With DFT-r2SCAN, we obtain for tetragonal Mn5Ta4Sc [P4/mmm, #123] a site moments (Sc) of -0.45 μB.